Experiment gives CoO (cubic, Fm-3m) a formation enthalpy of -239.3 kJ/mol (298 K).
Task: estimate the r2SCAN+U result for CoO [C222_1, #20].
Answer: ΔEf -1.2 eV per atom